Simulation summary

Cs2AgF5 (P4/mmm) | PBEsol | bulk modulus: 19 GPa
Ag2In2SeTe3 (C2) | PBEsol | bulk modulus: 46 GPa
orthorhombic La$_{6}$Ni$_{4}$N$_{6}$SbP$_{3}$ (#38) | PET-OMat-S (machine-learned potential) | bulk modulus: 130 GPa
rhombohedral CsRb$_{2}$Au$_{3}$As$_{2}$ (#166) | r²SCAN | bulk modulus: 22 GPa
Sr5MgIn4 (P4/mmm) | PET-OMat-S (machine-learned potential) (remark: doubtful: it relaxed to a cell whose proportions differ from the given one's by over 8%) | bulk modulus: 27 GPa
tetragonal ordered Hf$_{0.8}$Ti$_{0.2}$N (#87) | PBEsol | bulk modulus: 281 GPa
tetragonal HfPdCu (#107) | PET-OMat-S (machine-learned potential) | bulk modulus: 148 GPa
monoclinic Ag$_{3}$AuSn (#8) | PBEsol | bulk modulus: 113 GPa
Ta5W4 (I4/mmm) | PBEsol | bulk modulus: 253 GPa
tetragonal NbW$_{2}$Ge$_{2}$Si$_{4}$ (#107) | PBEsol | bulk modulus: 202 GPa
trigonal In$_{6}$As$_{5}$P (#157) | GFN1-xTB (tight binding) | bulk modulus: 56 GPa
monoclinic LaY$_{5}$As$_{3}$P$_{3}$ (#8) | PET-MAD-S 1.6 (machine-learned potential) | bulk modulus: 76 GPa
Pt2FeNi2Si2 (C2/m) | SevenNet-0 (machine-learned potential) | bulk modulus: 170 GPa
orthorhombic HfV$_{2}$P (#63) | PBEsol | bulk modulus: 189 GPa
monoclinic InGa$_{5}$N$_{3}$PAs$_{2}$ (#8) | PET-OMAD-S (machine-learned potential) | bulk modulus: 92 GPa
tetragonal Ni$_{4}$Cu$_{3}$ (#139) | EAM (force field) | bulk modulus: 166 GPa